DFT results

gaseous WH2, name: tungsten dihydride by ωB97X-D3(BJ) => zero-point energy 0.282 eV
gaseous BH3(SMe2), name: (dimethyl sulfide)trihydridoboron by ωB97X-D3(BJ) => zero-point energy 2.943 eV
gaseous IrO2(OH)2⁻, singlet, anion of: dihydroxodioxoiridium by ωB97X-D3(BJ) => zero-point energy 0.868 eV, lowest harmonic wavenumber 39 cm-1, highest harmonic wavenumber 3864 cm-1
gaseous InH2Et⁺, doublet, cation of: ethyldihydridoindium by ωB97X-D3(BJ) => zero-point energy 2.045 eV
gaseous Sn(tBu)⁺, singlet, cation of: (tert-butyl)tin by ωB97X-D3(BJ) => zero-point energy 3.262 eV
gaseous ZrCp(NMe2)3⁺, doublet, cation of: (cyclopentadienyl)tris(dimethylamido)zirconium by ωB97X-D3(BJ) => zero-point energy 9.022 eV
gaseous Ga(OH2)⁻, triplet, in loosely held pieces, anion of: aquagallium by ωB97X-D3(BJ) => zero-point energy 0.595 eV
gaseous SiH3(StBu)⁺, doublet, cation of: (tert-butanethiolato)silane by ωB97X-D3(BJ) => zero-point energy 4.056 eV
gaseous NbMe, name: methylniobium by ωB97X-D3(BJ) => zero-point energy 0.902 eV, lowest harmonic wavenumber 393 cm-1, highest harmonic wavenumber 3100 cm-1
gaseous MoH(CO)⁺, quintet, cation of: carbonylhydridomolybdenum by ωB97X-D3(BJ) => zero-point energy 0.349 eV
gaseous Cu(OtBu)⁻, doublet, anion of: (tert-butoxo)copper by ωB97X-D3(BJ) => zero-point energy 3.377 eV
gaseous Ga(OH)2, name: dihydroxogallium by ωB97X-D3(BJ) => zero-point energy 0.716 eV, lowest harmonic wavenumber 187 cm-1, highest harmonic wavenumber 3902 cm-1
gaseous SnH(OH)2⁻, singlet, anion of: hydridodihydroxotin by ωB97X-D3(BJ) => zero-point energy 0.839 eV, lowest harmonic wavenumber 110 cm-1, highest harmonic wavenumber 3895 cm-1
gaseous RuBr(CO)2, name: bromodicarbonylruthenium by ωB97X-D3(BJ) => zero-point energy 0.480 eV, lowest harmonic wavenumber 42 cm-1, highest harmonic wavenumber 2173 cm-1
gaseous B2Cl4⁻, doublet, anion of: diboron tetrachloride by ωB97X-D3(BJ) => zero-point energy 0.342 eV, lowest harmonic wavenumber 62 cm-1, highest harmonic wavenumber 1260 cm-1
gaseous AsOCl⁺, doublet, cation of: chlorooxoarsenic by ωB97X-D3(BJ) => zero-point energy 0.089 eV
gaseous GaCl2(NC4H8)⁺, doublet, cation of: dichloro(pyrrolidino)gallium by ωB97X-D3(BJ) => zero-point energy 3.301 eV
gaseous LaF3, name: lanthanum trifluoride by ωB97X-D3(BJ) => zero-point energy 0.115 eV
gaseous AlMe2F⁻, doublet, anion of: fluorodimethylaluminium by ωB97X-D3(BJ) (remark: the ion is at best metastable) => zero-point energy 1.962 eV
gaseous CHFClBr, name: bromochlorofluoromethane by ωB97X-D3(BJ) => zero-point energy 0.582 eV, lowest harmonic wavenumber 230 cm-1, highest harmonic wavenumber 3183 cm-1
gaseous WH2F3⁻, singlet, anion of: trifluorodihydridotungsten by ωB97X-D3(BJ) (remark: a ground state's spin is unsure) => zero-point energy 0.531 eV, lowest harmonic wavenumber 142 cm-1, highest harmonic wavenumber 1962 cm-1
gaseous Ir(OMe)3, name: trimethoxoiridium by ωB97X-D3(BJ) => zero-point energy 3.451 eV
gaseous ZnMeI⁻, doublet, anion of: iodo(methyl)zinc by ωB97X-D3(BJ) => zero-point energy 0.945 eV, lowest harmonic wavenumber 78 cm-1, highest harmonic wavenumber 3111 cm-1
gaseous YMeCl2⁺, doublet, cation of: dichloro(methyl)yttrium by ωB97X-D3(BJ) => zero-point energy 0.941 eV, lowest harmonic wavenumber 36 cm-1, highest harmonic wavenumber 3249 cm-1
gaseous ZnEt(NiPr2)⁻, doublet, anion of: (diisopropylamido)(ethyl)zinc by ωB97X-D3(BJ) (remark: the ion is at best metastable) => zero-point energy 7.001 eV
gaseous SnF2(OH)⁺, singlet, cation of: difluoro(hydroxo)tin by ωB97X-D3(BJ) => zero-point energy 0.477 eV, lowest harmonic wavenumber 135 cm-1, highest harmonic wavenumber 3758 cm-1
gaseous GeMe3(OPh), name: trimethyl(phenoxy)germane by ωB97X-D3(BJ) => zero-point energy 5.618 eV
gaseous PtI3, name: platinum triiodide by ωB97X-D3(BJ) => zero-point energy 0.047 eV
gaseous WCl2Br2⁻, quartet, anion of: dibromodichlorotungsten by ωB97X-D3(BJ) => zero-point energy 0.093 eV, lowest harmonic wavenumber 24 cm-1, highest harmonic wavenumber 353 cm-1
gaseous SnH2(OH)⁻, singlet, anion of: dihydrido(hydroxo)tin by ωB97X-D3(BJ) => zero-point energy 0.648 eV, lowest harmonic wavenumber 258 cm-1, highest harmonic wavenumber 3896 cm-1
gaseous Sb(SiMe3)2⁻, singlet, anion of: bis(trimethylsilyl)antimony by ωB97X-D3(BJ) => zero-point energy 6.082 eV
gaseous Si(OEt)3⁻, singlet, anion of: triethoxosilicon by ωB97X-D3(BJ) => zero-point energy 5.774 eV